Calculated properties

## SrAuP (P-6m2)
PBEsol+D3(BJ) results
density of states within about 0.4 eV of the Fermi level: 0.251 states/eV per atom

## orthorhombic CdHgZn₃Se₅ (cadmium mercury zinc selenide) (Imm2), (1 0 0) face, d_slab = 4.1 Å
HSE03 results
calculated band gap: 2.41 eV

## triclinic Cu₂InAlSSe₃ (P1), Cl-for-S substitution (ClS), on 1 of 4 sublattice sites
DFT-r2SCAN results
calculated widest gap near the Fermi level: 0.480 eV
calculated gap between filled and empty levels: 0.000 eV

## Cu2CdSiS3Te (Cm), P substituting for S (site 1 of 2), 1 in 12
DFT-HSE06 results
calculated widest gap near the Fermi level: 1.277 eV
calculated gap between filled and empty levels: 0.000 eV

## tetragonal MnAlSi (manganese aluminum silicide) (P4/nmm), Pb-for-Al substitution (PbAl), on 1 of 8 sublattice sites
DFT-PBEsol results
density of states within about 0.4 eV of the Fermi level: 0.580 states/eV per atom
spin polarisation near the Fermi level: -40.23 %
net spin moment of the cell: 10.92 μB
largest spin moment on one atom: 1.705 μB

## orthorhombic V₃B₂ (vanadium boride) (Cmcm)
MACE-MPA-0 (machine-learned potential) results
remark: doubtful: it relaxed to a cell whose proportions differ from the given one's by over 8%
shear modulus (Hill average): 95.68 GPa
Young's modulus (Hill average): 248.0 GPa
highest zone-centre vibration of the computed cell: 560.9 cm⁻¹
Poisson's ratio (Hill average): 0.296
longitudinal speed of sound in a polycrystal: 7.675 km/s
transverse speed of sound in a polycrystal: 4.132 km/s

## NbS (P3m1), Ga substituting for Nb, 1 in 18
MS-B86bl results
density of states within about 0.4 eV of the Fermi level: 0.602 states/eV per atom

## PdF4, Pt substituting for Pd in a sheet, 1 in 4
DFT (LDA) results
work function: 9.30 eV

## Sc2CrH6 (Fm-3m), neutral H vacancy, 36-atom cell, from the pure elements
DFT-r2SCAN results
defect formation energy: 1.54 eV

## rhombohedral K₄BeAs₂ (potassium beryllium arsenide) (R3̄m), neutral vacancy on the K sublattice (VK) (4-fold site), relative to the pure elements, supercell of 49 atoms
SevenNet-l3i5 (machine-learned potential) results
defect formation energy: 0.94 eV

## Ba2Ta2O7 (C2/m), (110) surface, 6.2 Å film
DFT-HSE06 results
electron affinity: 1.76 eV

## trigonal Ta₂W₂Mo₃P₇ (tantalum tungsten molybdenum phosphide) (P3m1)
DFT-HSE06 results
remark: doubtful
density of states within about 0.4 eV of the Fermi level: 0.276 states/eV per atom

## RbNaPb2As2 (P3m1)
DFT-r2SCAN results
energy of formation: -0.43 eV/atom

## trigonal ZrPtSe₂Te₂ (P3̄m1), neutral Se-on-Te antisite (SeTe), 24 atoms/cell
r2SCAN-L results
density of states within about 0.4 eV of the Fermi level: 0.298 states/eV per atom

## rhombohedral La₂NiTiO₆ (lanthanum nickel titanium oxide) (R3̄), (112̄0) face, d_slab = 11.1 Å
HISS results
remark: not the ground state
largest spin moment on one atom: 1.757 μB

## Ru4FeAl5 (P4/mmm), neutral Al-on-Ru antisite (8-fold site), 40-atom cell, from the pure elements
DFT-r2SCAN results
remark: doubtful
defect formation energy: -0.30 eV

## orthorhombic TlCdBr₃ (thallium cadmium bromide) (Pnma), (0 0 1) face, d_slab = 7.6 Å
DFT-PBEsol results
ionization energy: 6.35 eV

## trigonal SrFeO₆I (112̄0) surface (P312), d_slab = 10.4 Å
DFT-HSE06 results
remark: not the ground state
electron affinity: 4.90 eV

## monoclinic Pd₂Ag₅ intermetallic (C2/c)
PET-OMat-S (machine-learned potential) results
energy of formation: -0.06 eV/atom

## akimotoite (MgSiO₃), Ir-for-Mg substitution (IrMg), on 1 of 14 sublattice sites
MACE-MPA-0 (machine-learned potential) results
substitution energy: 7.22 eV

## tetragonal Ru₂ZnO₆ (ruthenium zinc oxide) (P4₂/mnm), (0 0 1) face, d_slab = 9.1 Å
DFT-r2SCAN results
mean distance to the nearest neighbour: 1.836 Å
distance between the film's outermost nuclei: 8.851 Å
shortest distance between two atoms: 1.702 Å

## Sr2MgAu3Ga4 (P-4m2), neutral Mg interstitial, 30-atom cell
DFT-PBEsol results
density of states within about 0.4 eV of the Fermi level: 0.460 states/eV per atom

## Ba2AgAu4Sb3 (P-4m2)
DFT-r2SCAN results
volume: 26.0 Å³/atom

## V7Ge (I4/mmm)
r2SCAN+SOC results
density of states within about 0.2 eV of the Fermi level: 1.282 states/eV per atom